Simulation summary

Within RPBE, the point defect Sb_Cu in Al₂Cu in I4/mcm, #140 (remark: not checked against measurements) is found to have a relative formation energy of Sb (most stable site = 0) under extreme Cu-rich conditions, at which a native defect forms at no energy cost of 1.82 eV, a relative formation energy of Sb (most stable site = 0) under extreme Al-rich conditions, at which a native defect forms at no energy cost of 0.69 eV and a defect formation energy relative to the lowest-energy Sb site, with chemical potentials halfway between their extremes of 1.26 eV.
Within RPBE, the point defect Sb_Ru in AlRu in Pm3̄m, #221 (remark: not checked against measurements; may not be converged with the cell's size) is found to have a relative formation energy of Sb (most stable site = 0) under extreme Ru-rich conditions, at which a native defect forms at no energy cost of 2.43 eV, a relative formation energy of Sb (most stable site = 0) under extreme Al-rich conditions, at which a native defect forms at no energy cost of 0.35 eV and a defect formation energy relative to the lowest-energy Sb site, with chemical potentials halfway between their extremes of 1.39 eV.